DFT results

Formula  Space group  System  Functional  Result
AuPd4Zn5  No. 123  -  MS-B86bl  DOS near EF (about ±0.2 eV) 0.258 states/eV per atom
Pd2Te  -  (001) film, about 12 Å thick  SCAN+rVV10  DOS near EF (about ±0.2 eV) 0.532 states/eV per atom
Co2Fe3Rh  No. 123  -  PBEsol+SOC  DOS near EF (about ±0.2 eV) 0.892 states/eV per atom; largest local spin magnetic moment μ_spin 2.868 Bohr magnetons; maximum absolute local orbital moment 0.066 Bohr magnetons
IrPdSi2  No. 26  -  DFT-HSE06  DOS near EF (about ±0.2 eV) 0.151 states/eV per atom